DFT results

[r²SCAN+U] disilver dimolybdate in P-1: E_f = -1.48 eV per atom